{"compound": "CsCuCdS2", "space_group": "Cm", "method": "DFT-r2SCAN", "magnetic moment per atom [μB per atom]": 0.00}
{"compound": "AgAu3O6", "space_group": "P1", "method": "DFT-r2SCAN", "magnetic moment per atom [μB per atom]": 0.00}
{"compound": "WNi4P16", "space_group": "C2/c", "method": "DFT-r2SCAN", "magnetic moment per atom [μB per atom]": 0.00}
{"compound": "ReO2F", "space_group": "Cmmm", "method": "r²SCAN+rVV10", "magnetic moment per atom [μB per atom]": 0.00}
{"compound": "ScAuGe", "space_group": "F-43m", "method": "DFT-r2SCAN", "magnetic moment per atom [μB per atom]": 0.00}
{"compound": "RbScSe2", "space_group": "R-3m", "method": "r²SCAN+rVV10", "magnetic moment per atom [μB per atom]": 0.00}
{"compound": "Hg2SnCl6", "space_group": "I-4", "method": "r²SCAN+rVV10", "magnetic moment per atom [μB per atom]": 0.00}
{"compound": "CuScTe2", "space_group": "P3m1", "method": "HSE06+D3", "magnetic moment per atom [μB per atom]": 0.00}
{"compound": "β-NaGaO2", "method": "DFT-HSE06", "magnetic moment per atom [μB per atom]": 0.00}
{"compound": "HgO", "space_group": "P6_3mc", "method": "optB86b-vdW", "magnetic moment per atom [μB per atom]": 0.00}
{"compound": "LiScIrAl", "space_group": "F-43m", "method": "DFT-r2SCAN", "magnetic moment per atom [μB per atom]": 0.00}
{"compound": "CaMnAsH", "space_group": "P4/nmm", "method": "DFT-r2SCAN", "magnetic moment per atom [μB per atom]": 0.00}
{"compound": "Ba2NdSbO6", "space_group": "R-3", "method": "DFT-r2SCAN", "remark": "4f moments left out", "magnetic moment per atom [μB per atom]": 0.00}
{"compound": "LiCoAl2O5", "space_group": "P2/m", "method": "r²SCAN+U", "magnetic moment per atom [μB per atom]": 0.00}
{"compound": "NbOBr2", "space_group": "P2", "method": "r²SCAN+D4", "magnetic moment per atom [μB per atom]": 0.00}
{"compound": "Sb2Te3", "space_group": "C2/m", "method": "rev-vdW-DF2", "magnetic moment per atom [μB per atom]": 0.00}
{"compound": "LaMnCuGe2", "space_group": "P4/nmm", "method": "DFT-r2SCAN", "magnetic moment per atom [μB per atom]": 0.00}
{"compound": "CuGaSi2As4", "space_group": "I-4", "method": "DFT-r2SCAN", "magnetic moment per atom [μB per atom]": 0.00}
{"compound": "MgB2N2", "space_group": "P6_3/mmc", "method": "DFT-r2SCAN", "magnetic moment per atom [μB per atom]": 0.00}
{"compound": "K2Au", "space_group": "Cmcm", "method": "DFT-r2SCAN", "magnetic moment per atom [μB per atom]": 0.00}
{"compound": "NaZnGe", "space_group": "P6_3/mmc", "method": "DFT-r2SCAN", "magnetic moment per atom [μB per atom]": 0.00}
{"compound": "Li2TlBi2", "space_group": "I4mm", "method": "r²SCAN+rVV10", "magnetic moment per atom [μB per atom]": 0.00}
{"compound": "PrPdSi3", "space_group": "I4mm", "method": "DFT-r2SCAN", "remark": "4f moments left out", "magnetic moment per atom [μB per atom]": 0.00}
{"compound": "Cs3BaSbTe", "space_group": "P3m1", "method": "DFT-r2SCAN", "magnetic moment per atom [μB per atom]": 0.00}
{"compound": "NbOCl2", "space_group": "Pmn21", "method": "DFT-r2SCAN", "magnetic moment per atom [μB per atom]": 0.00}
{"compound": "TiMoB4", "space_group": "Cmcm", "method": "DFT-r2SCAN", "magnetic moment per atom [μB per atom]": 0.00}
{"compound": "Nb2Te", "space_group": "P4/mmm", "method": "DFT (LDA)", "magnetic moment per atom [μB per atom]": 0.00}
{"compound": "HgI4", "space_group": "P-4m2", "method": "r²SCAN+rVV10", "magnetic moment per atom [μB per atom]": 0.00}
{"compound": "Zr3Po3Cl14", "space_group": "P2", "method": "HSE06+D3", "magnetic moment per atom [μB per atom]": 0.00}
{"compound": "Cs2Se", "space_group": "Pnma", "method": "DFT-r2SCAN", "magnetic moment per atom [μB per atom]": 0.00}
{"compound": "SrGeSeS", "space_group": "Pmc2_1", "method": "r²SCAN+rVV10", "magnetic moment per atom [μB per atom]": 0.00}
{"compound": "NaCu2VO4", "space_group": "I-42m", "method": "DFT-r2SCAN", "magnetic moment per atom [μB per atom]": 0.00}